Simulation summary

| formula | space group | case | functional | remark | result | lab value |
|---|---|---|---|---|---|---|
| SnGe3 | P3m1 | +1.5% shear strain between [1-100] and [11-20] | PBEsol | - | average nearest-neighbor distance 2.520 Å; minimum first-shell distance around Sn 2.592 Å; distance from Sn to its farthest first-shell neighbor 2.662 Å | - |
| FePt₂Ni | P4/mmm | +1% uniaxial deformation along [001] | PBEsol | - | average volume per atom 13.2 Å3/atom | - |
| Cu₂InGaS₄ | I4̄ | -1.5% equibiaxial strain in (001), other strain components zero | MACE-MPA-0+D3(BJ) (machine-learned potential) | - | strain energy 4.664 meV atom⁻¹; direction-averaged in-plane stress σ_ip (positive for tension) -2.609 GPa | - |
| In2AlPAs2 | Imm2 | +3% shear strain between [010] and [001] | rev-vdW-DF2 | - | strain energy 2.996 meV atom⁻¹; σ_shear 1.218 GPa | - |
| HgBa₂CuO₄ | P4/mmm | - | PW91 | - | theoretical bandgap energy 0.00 eV | - |
| corundum-type Rh₂O₃ | - | +3% equibiaxial strain in (0001), other strain components zero | HSE06 | - | theoretical smallest valence-to-conduction band gap at the same k-point 2.501 eV | unstrained Rh2O3 (III, Pbca): band gap 1.2 eV |
| MgCdSc₄Se₈ | F4̄3m | - | PET-OMat-S (machine-learned potential) | - | average volume per atom 25.8 Å3/atom | - |
| TaNbCo₆Al₄ | Pmm2 | - | r2SCAN | doubtful: it includes the strain energy of another functional's geometry | heat of formation -0.41 eV/atom | - |